Computed values

cubic Rb2Se, (110)-oriented surface, film 11.5 angstroms in thickness / r2SCAN / ionization potential (IP): 3.4 eV